{"formula": "CuTaO₃", "sg": "C2/m, monoclinic", "xc": "r2SCAN", "minimum site-exchange energy of two unlike atoms [eV]": 2.86}
{"formula": "CdBe₄Te₅", "sg": "I4̄, tetragonal", "case": "elements: metals", "xc": "r2SCAN", "minimum site-exchange energy of two unlike atoms [eV]": 0.31}
{"formula": "FeSi", "sg": "Pm3̄m, cubic", "xc": "r2SCAN", "minimum site-exchange energy of two unlike atoms [eV]": 3.96}
{"formula": "ThGa₂", "sg": "I4₁/amd, tetragonal", "xc": "r2SCAN", "minimum site-exchange energy of two unlike atoms [eV]": 5.73}
{"formula": "Sc₅ZrCu₄", "sg": "P4/mmm, tetragonal", "xc": "r2SCAN", "minimum site-exchange energy of two unlike atoms [eV]": 0.17}
{"formula": "SrAu3Al3", "sg": "Pmmn", "xc": "r2SCAN", "minimum site-exchange energy of two unlike atoms [eV]": 0.78}
{"formula": "Mo₂GaC MAX phase", "sg": "P6₃/mmc, hexagonal", "xc": "r2SCAN", "minimum site-exchange energy of two unlike atoms [eV]": 2.83}
{"formula": "wurtzite-stannite Cu₂MgSiS₄", "xc": "HSE06", "minimum site-exchange energy of two unlike atoms [eV]": 0.34}
{"formula": "Sn₃Te₄", "sg": "R3̄m, rhombohedral", "xc": "r2SCAN", "minimum site-exchange energy of two unlike atoms [eV]": 1.14}
{"formula": "Sc2Ni21B6", "sg": "Fm-3m", "xc": "r2SCAN", "minimum site-exchange energy of two unlike atoms [eV]": 0.86}
{"formula": "LiSnTe₂", "sg": "R3̄m, rhombohedral", "case": "elements: metals", "xc": "r2SCAN+rVV10", "minimum site-exchange energy of two unlike atoms [eV]": 0.15}
{"formula": "ScTe₅", "sg": "Cmcm, orthorhombic", "xc": "r2SCAN+rVV10", "minimum site-exchange energy of two unlike atoms [eV]": 1.73}
{"formula": "ScFeCo₂", "sg": "R3̄m, rhombohedral", "xc": "r2SCAN", "minimum site-exchange energy of two unlike atoms [eV]": 0.15}
{"formula": "Ca₂Au₃", "sg": "Immm, orthorhombic", "xc": "r2SCAN", "minimum site-exchange energy of two unlike atoms [eV]": 1.57}
{"formula": "Zr2CoNi6", "sg": "C2/m", "xc": "r2SCAN", "minimum site-exchange energy of two unlike atoms [eV]": -0.13}
{"formula": "ullmannite-type PdSbSe", "xc": "r2SCAN", "minimum site-exchange energy of two unlike atoms [eV]": 2.27}
{"formula": "Cu₃Au₅", "sg": "P4/mmm, tetragonal", "xc": "r2SCAN", "minimum site-exchange energy of two unlike atoms [eV]": 0.32}
{"formula": "Mo₂Si", "sg": "I4/mcm, tetragonal", "xc": "r2SCAN", "minimum site-exchange energy of two unlike atoms [eV]": 3.54}
{"formula": "Heusler Co2MnSi", "sg": "Fm-3m", "xc": "r2SCAN", "minimum site-exchange energy of two unlike atoms [eV]": 1.25}
{"formula": "Co20Al3B6", "sg": "Fm-3m", "xc": "r2SCAN", "minimum site-exchange energy of two unlike atoms [eV]": 0.30}
{"formula": "Sc₂SiSe", "sg": "I4₁/amd, tetragonal", "case": "elements: metals", "xc": "r2SCAN", "remark": "another defect is cheaper", "minimum site-exchange energy of two unlike atoms [eV]": 7.33}
{"formula": "Tb4CuS3", "sg": "Cmmm", "xc": "r2SCAN", "remark": "another defect is cheaper", "minimum site-exchange energy of two unlike atoms [eV]": 6.47}
{"formula": "Zr₃ZnN", "sg": "Cmcm, orthorhombic", "xc": "r2SCAN", "minimum site-exchange energy of two unlike atoms [eV]": 3.36}
{"formula": "CoBe3", "sg": "Immm", "case": "elements: metals", "xc": "r2SCAN", "minimum site-exchange energy of two unlike atoms [eV]": 1.43}
{"formula": "Dy₂Nb₃Si₄", "sg": "Pnma, orthorhombic", "case": "elements: metals", "xc": "r2SCAN", "minimum site-exchange energy of two unlike atoms [eV]": 1.98}
{"formula": "Zr₂SnN", "sg": "P6₃/mmc, hexagonal", "xc": "r2SCAN", "minimum site-exchange energy of two unlike atoms [eV]": 3.77}
{"formula": "PrFe2Ge2", "sg": "I4/mmm", "xc": "r2SCAN", "minimum site-exchange energy of two unlike atoms [eV]": 1.96}
{"formula": "half-Heusler CaAuBi", "xc": "r2SCAN+rVV10", "remark": "another defect is cheaper", "minimum site-exchange energy of two unlike atoms [eV]": 3.64}
{"formula": "chalcopyrite BeSnP₂", "xc": "r2SCAN", "minimum site-exchange energy of two unlike atoms [eV]": 1.11}
{"formula": "NbGe₂", "sg": "P6₂22, hexagonal", "xc": "r2SCAN", "minimum site-exchange energy of two unlike atoms [eV]": 4.05}
{"formula": "Sc₃In₂Te₆", "sg": "C2/m, monoclinic", "xc": "r2SCAN+rVV10", "minimum site-exchange energy of two unlike atoms [eV]": 0.54}
{"formula": "orthorhombic Fe₃B", "sg": "Pnma, orthorhombic", "xc": "r2SCAN", "minimum site-exchange energy of two unlike atoms [eV]": 2.44}